r2SCAN run on Ba3PdIn3Sn2 (space group P-62m) finished: states at the Fermi level = 0.57 per eV per atom